crystal  space group  theory  result
hexagonal B2Ni3Sc  P6/mmm  r2SCAN  density 6.52 g/cm³; energy above competing phases 52 meV/atom; cohesive energy 5.57 eV/atom; states at Fermi level 0.61 per eV per atom
Ba3Bi2MgO9  P63/mmc  r2SCAN  density 7.22 g/cm³; energy above competing phases 32 meV/atom; cohesive energy 4.68 eV/atom
hR24-WB3  R-3m  r2SCAN  density 9.82 g/cm³; energy above competing phases -23 meV/atom; cohesive energy 6.95 eV/atom; states at Fermi level 0.09 per eV per atom
tetragonal Ba8F23Li6Mg2N  I4/mmm  r2SCAN  density 5.20 g/cm³; energy above competing phases 27 meV/atom; cohesive energy 5.01 eV/atom
rhombohedral La6O12Te  R-3  r2SCAN  density 6.23 g/cm³; energy above competing phases -34 meV/atom; cohesive energy 6.43 eV/atom
tetragonal ordered Rb0.5K0.5Sn  I4_1/acd  r2SCAN+rVV10  density 3.83 g/cm³; energy above competing phases 1 meV/atom; cohesive energy 2.55 eV/atom
cubic Bi4O12Ru3  I-43d  r2SCAN  density 7.33 g/cm³; energy above competing phases 330 meV/atom; cohesive energy 4.18 eV/atom
orthorhombic N17Nb16  Pmm2  r2SCAN  density 7.90 g/cm³; energy above competing phases 20 meV/atom; cohesive energy 6.89 eV/atom; states at Fermi level 0.16 per eV per atom
rhombohedral B4Mg2Ti  R-3m  r2SCAN  density 3.07 g/cm³; energy above competing phases 38 meV/atom; cohesive energy 5.21 eV/atom; states at Fermi level 0.15 per eV per atom
hexagonal PdSn  P6_3/mmc  r2SCAN  density 9.29 g/cm³; energy above competing phases 18 meV/atom; cohesive energy 4.17 eV/atom; states at Fermi level 0.45 per eV per atom
tetragonal BLiS4Zn2  I-42m  r2SCAN  density 3.32 g/cm³; energy above competing phases 11 meV/atom; cohesive energy 3.76 eV/atom
cubic KNaO3Sn2  P2_13  r2SCAN+rVV10  density 4.50 g/cm³; energy above competing phases 84 meV/atom; cohesive energy 4.09 eV/atom